First-principles data

[DFT (r2SCAN)] CuAl₂ (copper dialuminide) (I4/mcm, no. 140), V_Al–F complex, F next to 2 Al (remark: rough, from a coarse k-mesh): relaxation volume = 5.8 Å³
[DFT (r2SCAN)] WSi2 (I4/mmm), free-standing 0.23 nm thick (110) film, 1 atomic layer, 300 K, current along [1-1-1] (remark: not checked against measurements; magnetic here, unlike the bulk, perhaps spuriously): ballistic-limit G/W = 4.95 G₀/nm, area-normalized ballistic conductance = 1.69 ×10¹⁵ S/m², ballistic conductance per area normalized to the bulk value = 11.1, bulk-normalized conductivity (CRTA, same τ as bulk) = 12.9, relative contribution of the majority spin channel to the total ballistic conductance = 41 %
[HSE06 on r2SCAN geometries] amorphous multicomponent oxide with In, Ga and Zn cations in a mole ratio of 2:1:1, O atom (neighbours In at 2.08 Å (which has 5 O), In at 2.13 Å (6 O), In at 2.16 Å (5 O); 2.86 Å from the defect) at an O vacancy (charge 0; the missing O was bonded to 2 In and 2 Zn; nearest metals Zn at 1.6 Å, Zn at 1.9 Å, In at 2.1 Å, In at 2.5 Å and Ga at 3.4 Å) (remark: such values missed their lab check; a learned potential made the glass): ¹⁷O quadrupolar coupling constant C_Q = 4.53 MHz, electric-field-gradient (EFG) asymmetry η = 0.67
[r2SCAN-D4//ωB97X-D3(BJ)] gas-phase dissociative electron attachment e⁻ + SiH3(tBu) → SiH2(tBu)⁻ + H (remark: not checked against measurements): thermochemical onset at 0 K = 2.54 eV